Computed values

HSE06 ΔSCF on r2SCAN+rVV10 geometries run on hydroxylated monoclinic HfO2(001) surface (7.6 bridging OH/nm²), C atom (in C2H3O2; bonded to 3 H and C) of reacted acetic acid (split into C2H3O2 (on Hf) and H (on O)), coverage 0.95 per nm² (remark: not checked against measurements; other products may be lower) finished: core-level C 1s binding-energy shift (relative to C bonded to 3 H and C in gaseous AcOH) = -1.38 eV
HSE06 on r2SCAN+rVV10 geometries run on rock salt GaN with Zn on 25% of the cation sites and Ti on 25% of the cation sites, stress-free, one quasi-random Ga24Zn12Ti12N48 cell (remark: the same calculation in r2SCAN+rVV10 missed its lab check) finished: energy relative to the wurtzite phase = 505.6 meV per formula unit
ωB97M-V//ωB97X-D3(BJ) run on gas-phase dissociation GaH2(OEt)⁻ → GaH2 + OEt⁻ (remark: not checked against measurements) finished: dissociation energy at 0 K = 2.63 eV
PBEsol run on F on O's site in a stack of amorphous HfO2 and amorphous SiO2 between TiN(001) electrodes with 1.7 more O per nm², 2.1 Å from the electrode's outer plane at interface 2 (with the amorphous SiO2), at a site bonded to 1 Si + 1 Ti, 8.6×10¹³ per cm² (remark: one site in one model) finished: number of Bader electrons that the electrode gains from the defect = 0.41, Bader charge of the F atom = -0.87 e
LDA run on zinc blende AlN with Lu on 41.7% of the cation sites, stress-free, one quasi-random Al28Lu20N48 cell (remark: not checked against measurements) finished: lattice constant a = 4.626 Å
r2SCAN+rVV10 with PBEsol's Born charges and ε∞ run on perovskite compound LaAlO3, (110) film at 0% biaxial strain, space group R-3c, pseudocubic axes a ≤ b, single domain at 0 K and fixed strain (remark: not checked against measurements; its symmetry isn't settled) finished: permittivity between fields of ±1 MV/cm (normal to the film) = 27.0, polarization induced by 1 MV/cm (normal to the film) = 2.30 μC/cm², energy density stored at 1 MV/cm (normal to the film) = 1.15 J/cm³
optB86b-vdW on r2SCAN geometries run on molybdenum phosphide (No. 187), Cu diffusion via vacancies, on P's site, paired with a vacancy of P (remark: not checked against measurements) finished: solute-vacancy binding energy (positive if they attract) = -0.02 eV
r2SCAN+rVV10 on rev-vdW-DF2 geometries run on clean TiN(100) surface, ordered monolayer of the thiol C12H26S (R-SH → RS* + ½ H2, R = dodecyl), 4.48 molecules per nm², 2 per cell (remark: this kind of calculation missed its lab check; such changes were mostly too negative) finished: change in work function on coating = 1.08 eV
HSE06 on r2SCAN geometries run on F-43m SiGe containing 3.7×10²⁰ cm⁻³ of P_Si defects (1.56% of Si sites), ordered alloy, periodic array of neutral dopants, at the undoped r2SCAN lattice, no spin-orbit coupling (remark: not checked against measurements) finished: band velocity relative to the undoped band's (corrected for the array's band folding, at the Fermi surface) = 0.97, spectral weight kept by the unfolded band (at the Fermi surface) = 85 %, share of the band on P (at the Fermi surface) = 5.4 %, share of the band on the replaced atom before doping (at the Fermi surface) = 0.7 %
B3LYP-D4/C-PCM with no outer waters run on neutral complex [MoO2(C2H3O2)(C2H4O2)(OH)(H2O)] in water, distorted octahedral, singlet, ligand bound by 2 carboxyl O, protonated at carboxyl O; ligand, in any protonation state: acetate finished: highest harmonic wavenumber = 3816 cm-1
r2SCAN run on α-alumina, Hf_Al-H_i pair, charge 0, atom: Al with 1 H at 1.77 Å and 6 O at 1.88 to 2.06 Å, 1.8 Å from the defect finished: Bader charge of Al (ground state) = 2.51 e, change in the Bader charge of Al (from the perfect crystal) = 0.00 e
r2SCAN+rVV10 run on Ba-substituted perovskite SrTiO3 (4 Ba on Sr sites per 8 formula units), one quasi-random cell, (001) film at +1% biaxial strain, space group Ama2, pseudocubic axes a ≤ b (remark: not checked against measurements; for one orientation of the dopants; the cell is polar, so this may be a frozen ferroelectric's response; omits the quantum motion that keeps real SrTiO3 non-polar; includes local shifts around the defects) finished: ionic polarization from formal charges = 21.8 μC/cm²